oxygen-deficient Hf0.5Zr0.5O2 in the antipolar Pbca phase, with 1.56% of oxygen sites empty and no charge compensation (clamped to the polar phase's (001) plane at +2% biaxial strain, in its own lowest orientation, one quasi-random Hf16Zr16O63 cell) was studied in PBEsol (remark: not checked against measurements), where its shortest lattice parameter of the pseudocubic cell equals 4.924 Å, its second-longest pseudocubic lattice parameter equals 5.135 Å and its longest pseudocubic lattice constant equals 5.345 Å.